Formula & System & Theory & Nearest-neighbor Mo-Rh distance (shortest) [Å] & Bader-analysis charge state of the molybdenum solute (negative = electrons gained) [e] & Normal expansion relative to the clean grain boundary [Å] \\
\hline
Mo at the Σ3 (111)[1-10] symmetric tilt grain boundary (coherent twin) in fcc Rh & substituting for Rh, 5.33 solute atoms per nm² & r2SCAN & 2.67 & 1.06 & 0.03 \\